ordered Cd0.5Zn0.5S0.875Te0.125 in Pm, Al incorporated on the Zn sublattice (Al_Zn) (site 1 of 4), 1 out of 8; LDA (remark: doubtful: it includes the strain energy of another functional's geometry); substitution energy: 0.36 eV
Mg2Au4AgAl in R-3m; r2SCAN; density of states within about 0.2 eV of the Fermi level: 0.248 states/eV per atom
Pd7Cu4In in P-1, (001) surface plane, 6.6 Å thick layer; r2SCAN (remark: doubtful); density of states within about 0.2 eV of the Fermi level: 0.598 states/eV per atom
Ba2LuSbO6 in Fm-3m, neutral He interstitial, 40-atom cell, from the pure elements; PBEsol+D3(BJ) (remark: doubtful: it includes the strain energy of another functional's geometry); formation energy: 1.41 eV